Relaxed structures from a DFT study of the gas-phase insertion ReCl5 + SiF2 → Re(SiClF2)Cl4

They can include metastable forms and fragments. Learned potentials proposed many of the starting structures.

A free molecule (5 Cl, 2 F, 1 Re and 1 Si atoms, triplet), relaxed in ωB97X-D3(BJ):
9
pbc="F F F"
Re 0.402 1.15 0.17
Cl 2.471 0.404 0.636
Cl -1.62 2.025 -0.276
Cl 1.057 1.625 -1.928
Cl -0.163 0.951 2.339
F 0.358 -2.087 0.88
Si -0.406 -1.111 -0.101
F -1.94 -1.187 0.268
Cl -0.158 -1.77 -1.987

A free molecule (5 Cl, 2 F, 1 Re and 1 Si atoms, singlet), relaxed in ωB97X-D3(BJ):
9
pbc="F F F"
Re 0.294 -0.6 1.028
Cl 0.877 -2.441 -0.118
Cl -0.258 1.172 2.292
Cl 2.386 0.192 0.825
Cl -1.694 -1.535 1.494
F 0.07 2.143 -0.808
Si -0.222 0.601 -0.996
F 0.695 0.098 -2.182
Cl -2.149 0.371 -1.535

The reactants' complex (5 Cl, 2 F, 1 Re and 1 Si atoms, triplet), relaxed in ωB97X-D3(BJ):
9
pbc="F F F"
Re -0.937 0.863 0.211
Cl -1.179 2.581 1.685
Cl -1.358 -0.594 1.793
Cl 1.1 1.501 -0.262
Cl -0.721 -0.898 -1.312
Cl -2.598 1.63 -1.004
F 2.499 -1.262 -1.414
Si 1.623 -2.313 -0.555
F 1.572 -1.509 0.858

The products' complex (5 Cl, 2 F, 1 Re and 1 Si atoms, triplet), relaxed in ωB97X-D3(BJ):
9
pbc="F F F"
Re -0.203 0.949 -0.56
Cl 0.281 -0.345 -2.377
Cl 1.584 2.218 -0.862
Cl -0.565 1.776 1.537
Cl -2.234 1.399 -1.242
Cl 2.057 -1.032 1.021
F -0.743 -1.309 1.993
Si 0.078 -1.173 0.653
F -0.254 -2.482 -0.162
